Computed values

Compound	Case	Theory	Remark	Mean bond length in cation layer 7 (counted from the polarization's positive face) [Å]	Mean bond length in cation layer 8 (counted from the polarization's positive face) [Å]
a free-standing (011) film of 8 cation layers cut from polar orthorhombic (Pca21) ZrO2	polar axis c, bare	r2SCAN+rVV10	not checked against measurements; it may have no barrier to the lower form; only metastable	2.130	2.090